Formula	Case	Functional	Remark	Result
amorphous indium gallium zinc oxide with an atomic ratio of In:Ga:Zn = 1:3:2	In atom (neighbours O at 2.06, 2.07, 2.07, 2.24 and 2.36 Å; nearest metal Ga at 3.05 Å; 3.46 Å from the defect) at an O vacancy (charge +1; the missing O was bonded to 1 In, 1 Ga and 1 Zn; nearest metals Ga at 1.7 Å, Zn at 2.0 Å, In at 2.5 Å, Ga at 3.1 Å and In at 3.5 Å)	LAK on r2SCAN geometries	not checked against measurements; a learned potential made the glass; the isotropic part lacks core polarization; this form is never the stable one in HSE06	isotropic hyperfine interaction with the indium-115 nucleus -37.8 MHz; ¹¹⁵In hyperfine coupling tensor principal component (smallest in magnitude) -36.0 MHz; intermediate-magnitude principal value of the ¹¹⁵In hyperfine tensor -38.5 MHz; largest-magnitude principal value of the ¹¹⁵In hyperfine tensor -38.9 MHz
amorphous indium gallium zinc oxide with an atomic ratio of In:Ga:Zn = 10:1:1	In atom (bonded to 7 O; to 6 O without the defect; 3.90 Å from the defect) at an O vacancy holding one H (charge -1; as H on metal; the missing O was bonded to 3 In; nearest metals In at 2.1 Å, In at 2.2 Å, In at 2.4 Å, Ga at 2.9 Å and In at 3.5 Å)	DFT-r2SCAN	such values missed their lab check, which had only other elements; a learned potential made the glass; it may ionize in a larger cell; metals trap two of the electrons, and in HSE06 such forms are almost never as stable as charge +1; includes a lasting rearrangement of the glass	indium-115 quadrupolar coupling C_Q 136 MHz; electric-field-gradient (EFG) asymmetry η 0.68